Calculated properties

When an O-vacancy center plus extra H in the near-interface region of the GeO2/Ge(001) structure (0.4 Å into the amorphous GeO2 from interface 1) is calculated with hybrid DFT (HSE06) (remark: one site in one model; the passivant doesn't stay bonded at the defect; not checked against measurements), the energy of the passivation reaction with respect to free H2 molecules, for a Fermi level at the center of the Ge bandgap (negative values exothermic) is -0.08 eV.